Computed values

Q: What does r2SCAN+rVV10 give for the band of the Si-O stretch of OH bonded to Si (mixed with the motion of the slab's own bonds; bend of OH bonded to Si; the higher in wavenumber of 2 such; 4 modes per cell) at the reacting site after the step O-H* + MoCl5 → O-MoCl4* + HCl on α-cristobalite SiO2(101) with 4.9 single silanols per nm² (1.6 nm² cell) (remark: such values missed their lab check in r2SCAN+rVV10; the product may have lower forms)?
A: The harmonic freq. (intensity-weighted avg.) is 979 1/cm and the harmonic band position after H → D exchange is 941 1/cm.